optB88-vdW//r2SCAN+rVV10 run on hydroxylated m-ZrO2(-111) with 4.5 bridging OH/nm², reaction O-H* + Ru(tmm)(CO)3 → O-Ru(CO)3(tmm·H)* (Ru(tmm)(CO)3 = tricarbonyl(trimethylenemethane)ruthenium) at a full inhibitor layer of butanethiol (bound by BuSH + OH* → C4H9S* + H2O; 3.0 per nm²), 1.33 nm² cell (remark: not checked against measurements; other bonds change too) finished: reaction energy (from the separated reactants to the adsorbed products) = -0.17 eV
optB88-vdW//rev-vdW-DF2 run on *ScHCl2 + *H → *ScCl2 + *H2 on the mixed Al/Sc-terminated Al3Sc(111) surface (remark: this method puts whole depositions too far uphill) finished: reaction energy (each species adsorbed separately) = 0.51 eV
rev-vdW-DF2 run on reaction Ru(acac)* + O* → Ru(CH3C(O)CHC(CH2)O)* + OH* on Ru(10-15), acac: acetylacetonate (remark: this method puts whole depositions too far uphill) finished: reaction energy (each species adsorbed separately) = -0.32 eV
optB88-vdW//rev-vdW-DF2 run on the reaction COOH* → CO* + OH* on Si-terminated IrSi(011) (axes b < a < c) (remark: not checked against measurements) finished: reaction energy (each species adsorbed separately) = -0.86 eV
optB88-vdW//rev-vdW-DF2 run on dissociation of adsorbed HCO into adsorbed CO and H on Rh(211) (remark: not checked against measurements) finished: reaction energy (each species adsorbed separately) = -1.05 eV
r2SCAN on r2SCAN+rVV10 geometries run on hydrogenated amorphous silicon carbonitride (SiCN:H) with 39% H (modelled as Si36N22C28H54), reaction Si-N + HF → Si-F + H-N of one molecule with one Si-N bond, at one 1.73 Å bond picked as typical, with the attacked Si bonded to 1 H and 3 N, and the leaving N to 3 Si at angles of 100° and 131° to the bond (remark: the same calculation in r2SCAN+rVV10 missed its lab check on reaction energies; the glass is a bond-switching model; the attacked bond doesn't fully break) finished: reaction energy (from the free gas and the empty glass, negative if favourable) = -0.13 eV
optB88-vdW//rev-vdW-DF2 run on the reaction AlH3* + NiCl2* → AlH3Cl* + NiCl* on Al/Ni-terminated NiAl(110) (remark: this method puts whole depositions too far uphill) finished: reaction energy (each species adsorbed separately) = -0.40 eV
optB88-vdW//rev-vdW-DF2 run on step H2* + Br* → HBr* + H* on the (321) facet of Mo (remark: not checked against measurements) finished: reaction energy (each species adsorbed separately) = 1.67 eV